Computed values

According to vdW-DF-cx, a two-dimensional crystal of Pt₂SSe₂Te (P3m1, #156) (thickness 1 layer) (remark: doubtful) has an ionization potential of 4.79 eV.
At the MS2 level, a two-dimensional crystal of BP (P6₃/mmc, #194) (2L) (remark: doubtful: the k-points may have missed a band edge, or a crossing of bands) shows an ionization potential of 5.29 eV.
At the DFT-LDA level, the zinc-blende Si₀.₅Ge₀.₅(110) surface (slab thickness 4.0 Å, H-passivated) shows an ionization potential of 5.00 eV.
According to r2SCAN+rVV10, the SrYCoO₄(100) surface (I4mm, #107) (t_film = 3.7 Å) has an ionization potential of 3.60 eV.